DFT results

1. orthorhombic C14H8N6O4Pb (space group P21212): r²SCAN+rVV10 shortest N–H distance 1.03 Å, shortest C–H distance 1.08 Å, shortest C–O distance 1.25 Å, shortest C–N distance 1.31 Å, first-neighbor distance r(C–C) 1.38 Å, shortest Pb–O distance 2.51 Å
2. rhombohedral BiScCr2O6 (space group R3): r²SCAN+U shortest Cr–O distance 1.96 Å, shortest Sc–O distance 2.13 Å, shortest Bi–O distance 2.31 Å